surface reaction HCOOH_ads → HCOO_ads + H_ads on Mo(110) with 6.2 × 10¹⁴ cm⁻² of preadsorbed O, supercell area of 1.12 nm² | harmonic transition-state theory on RPBE//rev-vdW-DF2 (remark: the layer rearranges into a higher form than its reference, and a lower one may exist; the barrier may be too high, as the path starts above the reactants' lowest state) | log10 of the forward rate constant in s⁻¹ (200 °C): 13.0 | log10 of the forward rate constant in s⁻¹ (300 °C): 13.1 | log10 of the forward rate constant in s⁻¹ (400 °C): 13.1
CH₃C(CH₂)OH(ads) → CH₃C(CH)OH(ads) + H(ads) on the Ru(101̄5) surface | harmonic transition-state theory on rev-vdW-DF2 (remark: this method missed its lab check on barriers) | log10 of the forward rate constant in s⁻¹ (200 °C): 8.8 | log10 of the forward rate constant in s⁻¹ (300 °C): 9.5 | log10 of the forward rate constant in s⁻¹ (400 °C): 10.0 | log10 of the backward rate constant in s⁻¹ (300 °C, per site at unit coverages): 7.1 | log10 of the reaction probability per collision from the gas (300 °C): 0.0
reaction CH₂CCHC* + O* → CHCCHC* + OH* on the Rh(111) surface | harmonic transition-state theory on rev-vdW-DF2 (remark: this method missed its lab check on barriers) | log10 of the forward rate constant in s⁻¹ (200 °C, per site at unit coverages): -1.6 | log10 of the forward rate constant in s⁻¹ (300 °C, per site at unit coverages): 1.0 | log10 of the forward rate constant in s⁻¹ (400 °C, per site at unit coverages): 2.9 | log10 of the backward rate constant in s⁻¹ (300 °C, per site at unit coverages): 2.8
the reaction CH4* → CH3* + H* on Ir(111) precovered with 7.8 CH per nm², 1.03 nm² cell | harmonic transition-state theory on RPBE//rev-vdW-DF2 | log10 of the forward rate constant in s⁻¹ (200 °C): -6.0 | log10 of the forward rate constant in s⁻¹ (300 °C): -3.3 | log10 of the forward rate constant in s⁻¹ (400 °C): -1.3 | log10 of the backward rate constant in s⁻¹ (300 °C, per site at unit coverages): 7.1 | log10 of the reaction probability per collision from the gas (300 °C, if the layer doesn't block it): -16.5